First-principles data

## 6-layer MoS₂ stacked AbA BcB CaC BcB CaC AbA from bottom to top, stacking notation starts at the bottom, capitals mark anions
rev-vdW-DF2 with spin-orbit coupling results
remark: not checked against measurements
VBM weight on layer 6 from the bottom: 9 %
conduction band edge at a fraction 0.56 of the path from Γ to K with respect to the vacuum level above the slab: -4.713 eV
share of the CBM partial charge density in layer 1 from the bottom: 16 %
share of the CBM partial charge density in layer 2 from the bottom: 26 %
share of the CBM partial charge density in layer 3 from the bottom: 22 %
share of the CBM partial charge density in layer 4 from the bottom: 24 %